formula & space group & method & result \\
\hline
trigonal Mg$_5$MnSb$_4$ & P3m1, No. 156 & r²SCAN+rVV10 & centroid of the Mg-projected phonon DOS 192 cm^-1; centroid of the Mn-projected phonon DOS 138 cm^-1; centroid of the Sb-projected phonon DOS 101 cm^-1 \\
Ba2BiMnS5 & Cmc21 & r²SCAN+rVV10 & average phonon frequency ⟨ω⟩ 155 cm^-1; equivalent Debye temperature for the first phonon frequency moment 297 K; largest frequency gap in the phonon band structure 58 cm^-1; vibrational energy at 0 K 28.8 meV per atom; constant-volume specific heat capacity at 298 K 0.303 J/(g K) \\
triclinic C$_4$H$_{16}$B$_2$N$_2$ & P$\bar{1}$, No. 2 & r²SCAN+rVV10 & centroid of the C-projected phonon DOS 752 cm^-1; centroid of the H-projected phonon DOS 1599 cm^-1; centroid of the B-projected phonon DOS 724 cm^-1; centroid of the N-projected phonon DOS 792 cm^-1 \\
half-Heusler BiNdPd & - & r²SCAN+rVV10 & average phonon frequency ⟨ω⟩ 106 cm^-1; equivalent Debye temperature for the first phonon frequency moment 203 K; largest frequency gap in the phonon band structure 0 cm^-1; vibrational energy at 0 K 19.6 meV per atom; constant-volume specific heat capacity at 298 K 0.159 J/(g K) \\
orthorhombic AlK$_2$LiP$_2$ & Ibam, No. 72 & r2SCAN & centroid of the K-projected phonon DOS 119 cm^-1; centroid of the Li-projected phonon DOS 316 cm^-1; centroid of the Al-projected phonon DOS 291 cm^-1; centroid of the P-projected phonon DOS 233 cm^-1 \\
monoclinic Cr$_2$GaKO$_8$ & C2/m, No. 12 & r2SCAN & centroid of the K-projected phonon DOS 106 cm^-1; centroid of the Ga-projected phonon DOS 217 cm^-1; centroid of the Cr-projected phonon DOS 455 cm^-1; centroid of the O-projected phonon DOS 450 cm^-1 \\
tetragonal FePdSb$_2$Zr$_2$ & I$\bar{4}$2d, No. 122 & r2SCAN & centroid of the Zr-projected phonon DOS 174 cm^-1; centroid of the Fe-projected phonon DOS 220 cm^-1; centroid of the Pd-projected phonon DOS 154 cm^-1; centroid of the Sb-projected phonon DOS 149 cm^-1 \\
monoclinic EuKO$_3$Pd & C2/m, No. 12 & r2SCAN & centroid of the K-projected phonon DOS 138 cm^-1; centroid of the Eu-projected phonon DOS 126 cm^-1; centroid of the Pd-projected phonon DOS 196 cm^-1; centroid of the O-projected phonon DOS 362 cm^-1 \\
orthorhombic Al$_4$BaO$_8$Sr & Imm2, No. 44 & r2SCAN & centroid of the Ba-projected phonon DOS 86 cm^-1; centroid of the Sr-projected phonon DOS 139 cm^-1; centroid of the Al-projected phonon DOS 491 cm^-1; centroid of the O-projected phonon DOS 466 cm^-1 \\
rhombohedral Co$_6$Ta$_7$ & R$\bar{3}$m, No. 166 & r2SCAN & centroid of the Ta-projected phonon DOS 126 cm^-1; centroid of the Co-projected phonon DOS 211 cm^-1 \\
rhombohedral Ni$_2$O$_6$ScTa & R3, No. 146 & r²SCAN+U & centroid of the Ni-projected phonon DOS 216 cm^-1; centroid of the Sc-projected phonon DOS 282 cm^-1; centroid of the Ta-projected phonon DOS 171 cm^-1; centroid of the O-projected phonon DOS 449 cm^-1 \\
MnV3O8 & Cm & r²SCAN+U & centroid of the Mn-projected phonon DOS 258 cm^-1; centroid of the V-projected phonon DOS 327 cm^-1; centroid of the O-projected phonon DOS 421 cm^-1 \\